Simulation summary

| formula | space group | system | functional | remark | result |
|---|---|---|---|---|---|
| the gas-phase dissociation CoCp(NMe3)⁺ → CoCp + NMe3⁺ | - | - | ωB97M-V//ωB97X-D3(BJ) | not checked against measurements | dissociation energy (T = 0 K) 3.54 eV |
| N3≡Ga• + OH near the polar-face SiO2/GaN interface | - | 0.6 Å into the GaN from interface 1, the Ga face, (0001), of GaN against SiO2 | HISS | one site in one model; a metastable level in HSE06; a lower structure may be missing; the passivant also bonds to other atoms; the same calculation in HSE06 missed its lab check | trap energy E_T − E_V for the +1/0 transition, with respect to the GaN valence band 0.49 eV |
| α-Al2O3(0001) after chlorination, with 5.1 terminal Cl/nm² and 5.1 bridging OH/nm² | - | reaction O-H* + ZrCl4 → O-ZrCl3* + HCl (first ligand exchange), 1.37 nm² cell | rev-vdW-DF2//r2SCAN+rVV10 | not checked against measurements | binding energy of the reactant to the surface (negative if bound) -0.33 eV; energy of reaction ΔE_r (reactants and products both separated) 1.27 eV; reaction energy ΔE at the best site sampled, with reactants and products at infinite separation 1.02 eV; reaction energy ΔE_r before product desorption, referenced to the separated reactants 1.56 eV |
| Al_Si point defect near the SiO2/Si(001) interface | - | 3.6 Å into the Si from interface 1 | HISS | one site in one model; one charge is only metastable; the same calculation in HSE06 missed its lab check | E_t − E_v (+1/0), Si -0.15 eV |
| a-In-Ga-O (cation ratio In:Ga = 3:1) | - | O atom (bonded to 5 In; to 4 In without the defect; 3.02 Å from the defect) at an O vacancy holding one H (charge -1; as H on metal; the missing O was bonded to 3 In and 1 Ga; nearest metals Ga at 1.7 Å, In at 1.9 Å, In at 2.4 Å, In at 2.5 Å and In at 3.6 Å) | HSE06 on r2SCAN geometries | such values missed their lab check; a learned potential made the glass; it may ionize in a larger cell; metals trap two of the electrons, and in HSE06 such forms are almost never as stable as charge +1 | ¹⁷O C_Q 2.30 MHz |
| reaction Cu(acac)2* → Cu(acac)* + acac* on Al-terminated θ-CuAl2(001) | - | acac: acetylacetonate | r2SCAN+rVV10//rev-vdW-DF2 | the same calculation in rev-vdW-DF2 missed its lab check; the surface itself rearranges; the saddle has no imaginary mode on a rigid slab; it probably has a faster way to split; an earlier saddle may be higher | activation energy from the adsorbed reactant 0.55 eV |
| amorphous oxide with a metal composition of In:Ga:Zn = 2:1:3 | - | O atom (bonded to 2 Ga and 2 Zn; 2.83 Å from the defect) at an O vacancy (charge 0; the missing O was bonded to 1 In, 1 Ga and 1 Zn; nearest metals Ga at 1.7 Å, Zn at 1.7 Å, In at 2.2 Å, In at 3.0 Å and Zn at 3.3 Å) | r²SCAN | not checked against measurements; a learned potential made the glass; with the core hole its sign may differ | O 1s XPS binding energy shift (initial-state approximation) referenced to the mean of all O sites in the defect-free film -0.06 eV; initial-state O 1s core-level binding energy shift relative to the same atom in the defect-free structure -0.11 eV |
| clean (111) surface of iridium | - | band of the twist of CH2 bonded to two C (mixed with the wag of CH2 bonded to C and Ir; the higher in wavenumber of 2 such; one mode per cell) at the reacting site after the step Ru(EtCp)2 → C14H17Ru* + H* (Ru(EtCp)2 dissociates at a C-H bond of an ethyl's CH3), 1.0 nm² cell | rev-vdW-DF2 | such values missed their lab check in r2SCAN+rVV10; the product may have lower forms | vibrational frequency in the harmonic approximation 1178 cm⁻¹ |
| fluorinated ZnO(10-10) surface of wurtzite, 11.9 F per nm² | - | surface O atom (bonded to 2 Zn, and to Hf of the adsorbate; 1.7 Å below the adsorbate-free surface's top heavy atom) beside intact adsorbed HfCl4, coverage 0.75 per nm² | r2SCAN ΔSCF on r2SCAN+rVV10 geometries | its lab check passed, but had no case like this; the surface is metastable, as it has a lower form; at best metastable, as a reacted form is lower; a bond of the surface opens | O 1s core ionization energy (relative to the vacuum level of the surface with no adsorbate, calibrated using one experimental peak) 537.43 eV; O 1s core-level shift with respect to the substrate line 0.26 eV; initial-state component of the O 1s binding energy shift with respect to the substrate line 0.08 eV; screening component of the substrate-referenced oxygen 1s binding-energy shift 0.18 eV |
| a-SiO2 with 4.1 surface OH sites per nm² | - | band of the O-H stretch of weakly hydrogen-bonded OH bonded to Si (one mode per cell) at the reacting site after the step O-H* + O-MoOCl3* → (O)2MoOCl2* + HCl (earlier: MoOCl4 binds at O-H and loses Cl as HCl), 1.5 nm² cell | r2SCAN+rVV10 | such values missed their lab check in r2SCAN+rVV10; one small patch, and a learned potential made the glass; the product may have lower forms; rough for a hydrogen-bonded group | band position with Morse anharmonic correction 3407 cm⁻¹ |
| amorphous In-Ga-Zn oxide (In:Ga:Zn = 3:1:1) | - | Zn atom (bonded to 4 O; 2.51 Å from the defect) at interstitial H (charge -1; as a hydroxyl; nearest metals Zn at 2.5 Å, In at 2.6 Å, In at 2.6 Å, Ga at 2.6 Å and In at 2.9 Å) | r²SCAN | not checked against measurements; a learned potential made the glass; metals trap two of the electrons, and in HSE06 such forms are almost never as stable as charge +1; includes a lasting rearrangement of the glass; without the cell's charged background, about 0.2 eV higher per unit of positive charge; with the core hole its sign may differ | Zn 1s XPS binding energy shift (initial-state approximation) referenced to the mean of all Zn sites in the defect-free film -0.23 eV; initial-state Zn 1s core-level binding energy shift relative to the same atom in the defect-free structure 0.27 eV |
| O on ethylbenzene-precovered Mo(321) (1.2 molecules nm⁻²) | - | 1.67 nm² cell, PhEt: ethylbenzene | optB88-vdW//rev-vdW-DF2 | the same calculation in rev-vdW-DF2 missed its lab check on clean surfaces; the clean surface's cell may differ in width | ΔΔE_ads vs. clean surface (positive = weaker binding) -0.12 eV |
| a-In-Ga-O (cation ratio In:Ga = 2:1) | - | O atom (bonded to 3 In and 1 Ga; 2.59 Å from the defect) at an O vacancy (charge +2; the missing O was bonded to 1 In and 2 Ga; nearest metals Ga at 2.1 Å, In at 2.2 Å, Ga at 2.6 Å, Ga at 2.8 Å and In at 3.6 Å) | HSE06 on r2SCAN geometries | such values missed their lab check; a learned potential made the glass; includes a lasting rearrangement of the glass | ¹⁷O C_Q 3.61 MHz |
| the reaction Al(N(CH3)2)2* → Al(N(CH3)2)* + N(CH3)2* on Al/Rh-terminated RhAl(110) precovered with 11.9 Al per nm² | - | 1.01 nm² cell | RPBE//rev-vdW-DF2 | this method puts whole depositions too far uphill | ΔE_rxn (species adsorbed separately) -0.11 eV |
| reaction Hf(N(CH3)2)4* + H* → Hf(N(CH3)2)3* + HN(CH3)2* on Hf/N-terminated HfN(100) | - | - | harmonic transition-state theory on r2SCAN+rVV10//rev-vdW-DF2 | the same calculation in rev-vdW-DF2 missed its lab check on barriers; the saddle is only one stage's, and another may be higher; a lower minimum lies just before the saddle; DFT didn't follow the whole path | log10(k_f/s⁻¹) at 200 °C, per site at unit coverages -7.1; log10(k_f/s⁻¹) at 300 °C, per site at unit coverages -3.8; log10(k_f/s⁻¹) at 400 °C, per site at unit coverages -1.5 |
| a-Ga-Zn-O (cation ratio Ga:Zn = 1:5) | - | Zn atom (bonded to 4 O; 3.13 Å from the defect) at an O vacancy (charge 0; the missing O was bonded to 5 Zn; nearest metals Zn at 1.9 Å, Zn at 2.0 Å, Zn at 2.1 Å, Zn at 2.4 Å and Zn at 2.6 Å) | r²SCAN | such values missed their lab check; a learned potential made the glass | electric quadrupole interaction constant C_Q(⁶⁷Zn) 20.2 MHz; electric field gradient asymmetry parameter 0.11 |
| P-doped CdTe (F-43m, 9.0×10²⁰ cm⁻³, 6.25% of Te sites substituted) | - | periodic array of neutral dopants, at the undoped r2SCAN+rVV10 lattice, no spin-orbit coupling | LAK on r2SCAN geometries | not checked against measurements | calculated intrinsic band gap of the host material 1.411 eV |
| monoclinic O2Zr | P2_1/c, no. 14 | Zr-site Au, charge +2, spin 1/2, about C1 symmetry, nucleus: Zr with 7 O at 2.03 to 2.28 Å, 2.17 Å from the atom with the most spin | HSE | - | ⁹¹Zr quadrupole coupling constant C_Q -22.1 MHz; asymmetry parameter η 0.46; spin density integrated over the atom's Voronoi cell -0.013 electrons; site-projected net spin of s character (PAW sphere) -0.002 electrons; p-projected spin magnetization within the atom's PAW sphere -0.001 electrons; d-orbital spin population in the atom's PAW sphere -0.009 electrons |
| molecule of N2 occupying an interstice in an amorphous oxide of In and Zn in the atomic ratio 5:1 | - | mean over sites beside voids | DD-PBE0 | a learned potential made the glass; not checked against measurements; a lower hop is often missed; one hop doesn't show how mobile it is | smallest site-to-site hopping barrier of N2 (one hop, charge 0) 1.76 eV |
| amorphous InGaZnO4 surface with OH at an areal density of 6.9 nm⁻² | - | N atom (in C12H33HfN4; bonded to H, 2 C and Hf) of reacted Hf(NEtMe)4 (turned into C12H33HfN4 (with H from the slab, on Ga and O)), coverage 0.43 per nm² | r2SCAN ΔSCF on r2SCAN+rVV10 geometries | its lab check passed, but had no case like this; one small patch, and a learned potential made the glass; the surface is metastable, as it has a lower form; other products may be lower | N 1s core ionization energy (relative to the vacuum level of the surface with no adsorbate, calibrated using one experimental peak) 404.42 eV |
| HfO4Zr | Pc, no. 7 | defect pair of O-site N and Hf-site Si, polar orthorhombic phase, Hf and Zr in alternate (001) planes, charge 0, spin 1/2, on the O site with 2 Hf and 1 Zr at a mean 2.11 Å, about C1 symmetry, nucleus: N with 1 Si at 1.83 Å, 1 Hf at 2.25 Å and 1 Zr at 2.32 Å, part of the defect and with the most spin | HSE | this charge is never the stable one | p-projected spin magnetization within the atom's PAW sphere 0.540 electrons |
| hexagonal GaN | - | defect pair of Ga-site Cd and Ga-site Mn, in its lowest form at each charge | DD-r2SCAN | not checked against measurements | (1+/0) charge transition level above the VBM 1.05 eV; pressure coefficient of the (+1/0) transition level relative to the valence band maximum 5 meV/GPa; pressure coefficient of E_C − ε(+1/0) 32 meV/GPa |
| reaction Ru(dmpd)2* → Ru(CH3C(CH)CHC(CH2)CH3)(dmpd)* + H* on Ru(0001) precovered with 7.5 O per nm² | - | 1.59 nm² cell, dmpd: 2,4-dimethylpentadienyl | RPBE//rev-vdW-DF2 | - | ΔE_TS relative to the clean surface (gas-phase reference for both) 0.68 eV |
| clean Al(111) surface after addition of 4.8 Cl/nm² | - | recoil ejection of AlCl from the surface, kick along the outward normal to the group fragment of 1 Al and 1 Cl as a whole, which has 3 Al-Cl bonds to the surface and whose Al lies 2.08 Å below the highest atom, 0.83 nm² cell at 0 K, one trajectory after a recoil of 6.75 eV, the departing fragment being the kicked atoms with any ligands that hung on them, less any that have broken away | r2SCAN molecular dynamics | - | fragment magnetic moment from atomic-sphere integration, t = 12.98 fs 0.00 Bohr magnetons; fragment magnetic moment from atomic-sphere integration, t = 25.93 fs 0.00 Bohr magnetons; fragment magnetic moment from atomic-sphere integration, t = 45.68 fs 0.00 Bohr magnetons; fragment magnetic moment from atomic-sphere integration, t = 207.19 fs 0.00 Bohr magnetons; fragment magnetic moment from atomic-sphere integration, t = 225.35 fs 0.00 Bohr magnetons; fragment magnetic moment from atomic-sphere integration, t = 275.06 fs 0.00 Bohr magnetons |